Calculated properties

With HSE06 ΔSCF on r2SCAN+rVV10 geometries, we obtain for a surface Zn atom (bonded to 4 O; 1.3 Å below the adsorbate-free surface's top heavy atom; Zn-O 1.98 to 2.10 Å) beside the adsorbed product of the step OH* + AcOH → OAc* + H2O on hydroxylated wurtzite ZnO(0001), with 5.6 bridging OH per nm² (coverage 0.92 per nm²) (remark: the slab has an unscreened polarization field; the slab's own field lowers the top's lines by roughly 0.2 eV against the substrate's; the product may have lower forms) a zinc 2p3/2 core-electron binding energy shift (ΔCEBE) from the same level in the substrate of 0.84 eV.